Computed values

We ran HSE06 hybrid DFT on K2O [R-3m] and found that its calculated energy band gap is 1.7 eV.
When triclinic C6H6N2O2Te [P-1] is calculated with rVV10, the calculated energy band gap is 2.0 eV.
We ran HSE06 hybrid DFT on KTlGe2H6 [Pm] and found that its calculated energy band gap is 2.7 eV.
When tetragonal Sr3Mg4La [P4/mmm] is calculated with DFT-LDA, the calculated energy band gap is 0.0 eV.
We ran WC on tetragonal La2Mn3ZnSn4 [P-4m2] (remark: not the ground state) and found that its calculated energy band gap is 0.0 eV.
When Ni3Pt [P63/mmc] (on the lattice of Ni3Fe) is calculated with HSE06 hybrid DFT, the calculated energy band gap is 0.0 eV.
We ran HSE06 hybrid DFT on tetragonal Mg7MnO8 [P4/mmm] (+1% uniaxial strain along [110], other dimensions held) and found that its calculated energy band gap is 2.3 eV.
When tetragonal Rb2GeBr4 [I4/mmm] (on the lattice of Cs2GeBr4) is calculated with r2SCAN meta-GGA, the calculated energy band gap is 1.5 eV.